Computed values

Calculations on Ba₆Sn₃Al₂In (space group No. 8) with vdW-DF (remark: doubtful: it includes the strain energy of another functional's geometry) yield an energy of mixing from Ba2SnAl and Ba2SnIn in the R3m structure of 0.907 meV/atom.